Simulation summary

According to r²SCAN+rVV10, diamond(100)-(2×1), with one H on each dimer atom, after replacing 4.0 H per nm² by F (periodic surface cell, 1.01 nm² in area) has an average Bader charge, before surface modification, on surface C atoms that receive 1 added F of 0.01 e, a ⟨q_Bader⟩ after modification, surface C coordinated by 1 added F of 0.54 e, a d_bb(C–C), mean over intact back bonds, before modification, surface C bonded to 1 added F of 1.566 Å and a d_bb(C–C), mean over intact back bonds, after modification, surface C bonded to 1 added F of 1.558 Å.